Simulation summary

Within hybrid DFT (HSE06), MoCu₃Al₂ (P4/mmm) is found to have a lowest zone-center optical phonon frequency (negative if imaginary) of 112.5 cm^-1. TiNbPd₄ (Pmmm) was studied in DFT (PBEsol), where its lowest zone-center optical phonon frequency (negative if imaginary) equals 75.02 cm^-1, its e-ph coupling constant equals 0.371 and its electron mean free path at room temperature equals 6.489 nm. Ti3NiPd2Ge3 (Amm2) (+1.5% uniaxial strain along [100]) was studied in DFT (r2SCAN), where its lowest zone-center optical phonon frequency (negative if imaginary) equals 84.46 cm^-1. Within DFT-LDA, Y₂SH₄ (R3̄m) is found to have a lowest zone-center optical phonon frequency (negative if imaginary) of 120.4 cm^-1. Within DFT (r2SCAN), SrAuP (P6₃/mmc) (with the lattice vectors of SrAuAs) is found to have a lowest zone-center optical phonon frequency (negative if imaginary) of 47.61 cm^-1. hcp Al (P63/mmc) was studied in DFT-LDA, where its lowest zone-center optical phonon frequency (negative if imaginary) equals 145.5 cm^-1. Ta3In (P4/mmm) was studied in HISS, where its lowest zone-center optical phonon frequency (negative if imaginary) equals 116.6 cm^-1. NbNiCo4 (F-43m) (on the lattice of NbRhCo4) was studied in DFT (r2SCAN) (remark: doubtful), where its lowest zone-center optical phonon frequency (negative if imaginary) equals 96.59 cm^-1. Within DFT (PBEsol), Cs₂CaCl₄ (I4/mmm) is found to have a lowest zone-center optical phonon frequency (negative if imaginary) of 35.08 cm^-1, an average ε∞ of 2.658, a mean long-wavelength refractive index of 1.630 and a birefringence (ne − no) of 0.003. Na2Fe2OTe2 (I4/mmm) (on the lattice of Na2Fe2OSe2) was studied in DFT (r2SCAN), where its lowest zone-center optical phonon frequency (negative if imaginary) equals 85.50 cm^-1. Sn₃AsO₄F₃ (R3) was studied in DFT (r2SCAN), where its lowest zone-center optical phonon frequency (negative if imaginary) equals 58.27 cm^-1, its average ε∞ equals 3.467, its mean long-wavelength refractive index equals 1.862 and its birefringence (ne − no) equals 0.027. Zn4AsPN6 (Cm) (-1% biaxial strain in the (010) plane) was studied in DFT (r2SCAN), where its lowest zone-center optical phonon frequency (negative if imaginary) equals 128.1 cm^-1, its average ε∞ equals 5.311 and its mean long-wavelength refractive index equals 2.305.